SiH2/RhSi(011) (MnP-type, Si-terminated, axes b < a < c)
functional: rev-vdW-DF2
remark: this method missed its lab check
energy of formation from SiH4(g) and H2(g): -0.95 eV

In-Ga-Zn oxide (amorphous, 2:2:1 metal atomic ratio), O atom (bonded to 2 Ga and 1 Zn; 2.87 Å from the defect) at interstitial H (charge -1; as H on metal; nearest metals Ga at 1.8 Å, Zn at 1.9 Å, In at 2.0 Å, Ga at 3.3 Å and Zn at 3.7 Å)
functional: DFT (r2SCAN)
remark: such values missed their lab check; a learned potential made the glass; usually not the lowest form at this charge
¹⁷O NMR quadrupolar coupling parameter C_Q: 5.09 MHz
quadrupole asymmetry parameter η: 0.21

Al2O3, O primary knock-on atom (PKA), corundum lattice, primary knock-on atom with 4 bonds to Al, 190-atom simulation cell at 0 K, initial velocity along [-0.23 1 -0.77 0.51], 55° off the direction of a bond partner, impact parameter 0.7 Å for the O atom 2.6 Å ahead, one run at a recoil energy of 39.1 eV
functional: r²SCAN molecular dynamics
recoil atom kinetic energy after 27.37 fs: 4.42 eV
recoil atom kinetic energy after 42.4 fs: 1.32 eV
recoil atom kinetic energy after 62.84 fs: 0.74 eV
recoil atom kinetic energy after 92.33 fs: 0.27 eV
recoil atom kinetic energy after 138.94 fs: 0.23 eV
recoil atom kinetic energy after 208.87 fs: 0.03 eV

first transition state in the aqueous cleavage of the Ge-N bond of Ge(OH)3-NHGe(OH)3 (a cluster model of the oxidised surface of a nitride of Ge) by HF with H3O⁺, 3 further explicit waters, etchant at 1 mol/L, its parts already together, associative path; at this point: Ge-F forms
functional: ωB97M-V/SMD//B3LYP-D4
Ge(central)–N(leaving) Wiberg index: 0.58
intrinsic atomic orbital (IAO) charge on the Ge center: 1.76 e
IAO partial charge of the leaving nitrogen atom: -0.89 e
Wiberg index for the partially formed Ge-F bond: 0.11

nitrogen incorporated in place of oxygen in an amorphous oxide of In, Ga and Zn in the atomic ratio 2:1:3, O site, d(Zn–O) = 1.85, 2.10 Å and d(In–O) = 2.15 Å in the defect-free cell
functional: HISS
remark: a learned potential made the glass; not checked against measurements, and a related check on crystals missed; a single hole may be bound too weakly; one site in one model
effective correlation energy U_eff: -0.16 eV

splitting of gaseous OH⁻ into a neutral oxygen atom and a singly charged hydrogen anion
functional: ωB97M-V//ωB97X-D3(BJ)
remark: not checked against measurements
fragmentation energy at 0 K: 5.33 eV

ZrN (Fm-3m), Li on Zr's site, rich limits set by the pure elements or spontaneous vacancies, ignoring other compounds
functional: RPBE on r²SCAN geometries
remark: not checked against measurements
E_sol(Li), Zr-rich, μ_Li = E_bulk(Li): 0.54 eV
E_sol(Li), N-rich, μ_Li = E_bulk(Li): -1.43 eV

AlSb, Sn-for-Sb substitution (Sn(Sb)), charge state -1, free-carrier scattering neglected, defect concentration 1 × 10²⁰ cm⁻³
functional: r²SCAN + T-matrix and Boltzmann transport
remark: this method missed its lab check on dopants that give free carriers; the change in the bonds probably reaches beyond the atoms calculated
average mass-only phonon-defect scattering rate at 0.5 THz: 4.3e-05 ns⁻¹
average mass-only phonon-defect scattering rate at 1 THz: 0.00089 ns⁻¹
average mass-only phonon-defect scattering rate at 1.5 THz: 0.0095 ns⁻¹
average mass-only phonon-defect scattering rate at 2 THz: 0.054 ns⁻¹
average mass-only phonon-defect scattering rate at 3 THz: 0.085 ns⁻¹

rupture of the Si–O bond of the HSQ model compound SiH(OSiH3)2–OSiH3 by the OH⁻ anion in aqueous media, 3 additional explicit water molecules, 1 M etchant, associative mechanism
functional: PBE0-D3(BJ)/SMD//B3LYP-D4
remark: this method missed its lab check
free energy of the pre-reaction complex with respect to the isolated reactants at 25 °C: 44.3 kJ/mol
ΔG‡(TS1) vs. separated reactants (Si–O formation + H transfer, 25 °C): 44.0 kJ/mol
Gibbs energy of the addition intermediate at 25 °C measured from the isolated reactants: 8.5 kJ/mol
Gibbs free energy of TS2 (Si–O bond cleavage) relative to the separated reactants at 25 °C: 32.0 kJ/mol
relative free energy of the product complex (PC) at 25 °C, with the sum of the isolated reactants set to zero: -10.3 kJ/mol

clean RuAl(110), surface Ru atom (bonded to 6 Al and 4 Ru, and to W and Cl of the adsorbate; 0.2 Å above the adsorbate-free surface's top heavy atom; one of 2 alike) beside reacted WCl5 (split into Cl3W (on Al and Ru) and 2 × Cl (on Al and Ru)), coverage 1.00 × 10¹⁴ cm⁻²
functional: r²SCAN+rVV10
remark: other products may be lower
shortest Ru–Al bond: 2.57 Å
distance from Ru to its farthest bonded Al neighbor: 2.76 Å
shortest Ru–Ru bond length: 2.90 Å
maximum Ru–Ru bond length: 3.09 Å
length of the Ru-W bond to the adsorbed species: 2.35 Å
length of the Ru-Cl bond to the adsorbed species: 2.62 Å

the gas-phase dissociation InCl(AsH3) → InCl + AsH3
functional: PBE0-D3(BJ)//ωB97X-D3(BJ)
remark: not checked against measurements
BDE at 0 K: 0.18 eV

loss of one I atom from adsorbed SiHI3 to the Ni/Si-terminated NiSi(111) surface, leaving SiHI2* and I*
functional: harmonic transition-state theory on r²SCAN+rVV10//rev-vdW-DF2
remark: the same calculation in rev-vdW-DF2 missed its lab check on barriers; the saddle is mainly another motion than the bond's breaking; further bonds break past the saddle
log₁₀ of the forward rate constant k_f (s⁻¹) at 200 °C: 11.7
log₁₀ of the forward rate constant k_f (s⁻¹) at 300 °C: 11.8
log₁₀ of the forward rate constant k_f (s⁻¹) at 400 °C: 12.0
log10 of the reverse rate constant in s⁻¹ at 300 °C, per site at unit coverages: -3.9
log10 of the reactive sticking probability at 300 °C: 0.0

Mo_5 cluster adsorbed on Ir(111), adsorption only, no surface reaction
functional: DFT (PBEsol)
remark: the same calculation in r2SCAN+rVV10 missed its lab check
energy of the heaped or upright form less the flat-lying form: 1.42 eV

InGaZnO4 (amorphous, quench rate = 3 K/ps), O atom (bonded to 1 In and 2 Ga at 1.84 to 2.24 Å), undefected host, quenched structure no. 3
functional: HSE06 on r²SCAN geometries
remark: such values missed their lab check; a learned potential made the glass
¹⁷O NMR quadrupolar coupling parameter C_Q: 4.43 MHz

bare W(110) slab, MoCl5 adsorbed on a full inhibitor layer of 1-hexyne (bound by BuCCH → C6H9* + ½ H2; 5.4 per nm²), supercell area of 1.48 nm²
functional: r²SCAN+rVV10
remark: the adsorbed precursor is ionized, so this holds only at about one per cell
minimum interatomic distance between Cl of the adsorbed molecule and H of the inhibitor layer: 2.73 Å
z(Mo, precursor) − z(top heavy atom, undisturbed layer): 2.0 Å
net Bader charge on the adsorbed molecule: -0.56 e

Na + Cs system (two neutral atoms in free space), minimum-energy electronic state among those found
functional: scalar-relativistic r²SCAN
remark: the basis may hold a barely bound electron too tightly
E_HOMO at R = 0.35 Å: -0.87 eV

Zr-substituted rutile TiO2 (1 Zr_Ti per 8-f.u. cell), (110) layer locked in plane to the SnO2 lattice, P1 space group, parent rutile cell with b ≥ a
functional: DFT (PBEsol)
remark: the same calculation in r2SCAN+rVV10 missed its lab check; functionals give different space groups; for one orientation of the dopants; the cell is polar, so this may be a frozen ferroelectric's response; r2SCAN+rVV10 missed a lab check of how strain shifts anatase's soft mode; undoped rutile TiO2 comes out much too soft
soft TO mode frequency for E ∥ a: 56 1/cm
soft-mode frequency ω_s in the b direction: 158 1/cm
soft-mode frequency ω_s in the c direction: 56 1/cm
fractional soft-mode contribution to ε_ion along a: 0.20
soft-mode share of the b-axis lattice permittivity: 0.12
proportion of the ionic dielectric response along c arising from the soft phonon: 0.12

wurtzite BeO (P63mc), interstitial H, charge +1, C3v symmetry, local vibrational mode: the only one, mainly a stretch of O-H
functional: DFT (r2SCAN)
v = 0 → 1 transition wavenumber in this mode's one-dimensional anharmonic potential: 3736 1/cm
anharmonic wavenumber of the first overtone: 7338 1/cm
anharmonically corrected fundamental band position after H-to-D exchange: 2738 1/cm
anharmonic H/D frequency ratio: 1.365
anharmonic frequency shift relative to the harmonic value: -3.5 %

non-crystalline In-Zn oxide of metal composition In:Zn = 1:5, Zn atom (bonded to 4 O at 1.90 to 2.01 Å), undefected host, quenched structure no. 1
functional: HSE06 on r²SCAN geometries
remark: such values missed their lab check; a learned potential made the glass
⁶⁷Zn quadrupole coupling constant (C_Q): -14.5 MHz

the gas-phase dissociation SiMe2(NHSiMe3)⁺ → SiMe2 + NHSiMe3⁺ (rearranged)
functional: ωB97M-V//ωB97X-D3(BJ)
remark: not checked against measurements
fragmentation energy at 0 K: 3.90 eV

gas-phase ion-pair formation e⁻ + Ta(OEt)5 → Ta(OEt)4⁺ + OEt⁻ + e⁻
functional: PBE0-D3(BJ)//ωB97X-D3(BJ)
remark: not checked against measurements
thermochemical threshold E_th(0 K): 7.06 eV

zinc-blende AlP (F-43m, #216), Ti interstitial (Ti(i))
functional: G0W0@r²SCAN + r²SCAN relaxation energies
remark: a lower state may be missing; less sure for a partly filled d or f shell; a charge may not be stable; an unsure finite-size correction; not converged with the cell's size; not checked against measurements
(3+/4+) level relative to the valence band maximum: 0.30 eV

the reaction PF3* → PF2* + F* on Rh(211)
functional: optB88-vdW//rev-vdW-DF2
remark: not checked against measurements
ΔE_r (each adsorbed species calculated separately): -0.12 eV

Sc substituting for Al at the 180° domain wall on (10-10) in wurtzite AlN, zigzag IDB*, -2% biaxial strain perpendicular to c, q = 0, 92 Å² of wall per defect
functional: HSE06 on r²SCAN+rVV10 geometries
remark: not checked against measurements
defect–domain-wall binding energy (positive = attractive): 0.019 eV
absolute difference in defect energy between the two domains: 0.000 eV